[r2SCAN ΔSCF] amorphous InGaZnO4 (cooled at 270 K/ps), Ga atom (neighbours O at 1.88, 1.88, 1.92 and 2.05 Å; H at 1.68 Å; nearest metal Zn at 3.12 Å; 1.68 Å from the defect) at an O vacancy with one H 2.3 Å away (charge -1; as H on metal; the missing O was bonded to 2 In and 2 Zn; the metals nearest to the vacant site are Zn at 1.6 Å, In at 1.8 Å, Zn at 1.9 Å, In at 2.3 Å and Ga at 3.4 Å) (remark: not checked against measurements; a learned potential made the glass; it may ionize in a larger cell; metals trap two of the electrons, and in HSE06 such forms are almost never as stable as charge +1; without the cell's charged background, about 0.2 eV higher per unit of positive charge): ΔBE(Ga 2p) relative to the Ga mean in the defect-free film = -0.37 eV
[HSE06 ΔSCF on r2SCAN geometries] amorphous In-Ga-Zn-O (In:Ga:Zn = 1:4:1), Ga atom (with a share of the trapped electrons; neighbours O at 1.87, 1.89 and 2.09 Å; nearest metal Zn at 2.47 Å; 1.49 Å from the defect) at an O vacancy (charge 0; the missing O was bonded to 1 In, 2 Ga and 1 Zn; nearest metals Ga at 1.5 Å, Zn at 1.7 Å, Ga at 2.3 Å, In at 2.3 Å and Ga at 3.5 Å) (remark: not checked against measurements; a learned potential made the glass): ΔBE(Ga 2p) relative to the Ga mean in the defect-free film = -0.72 eV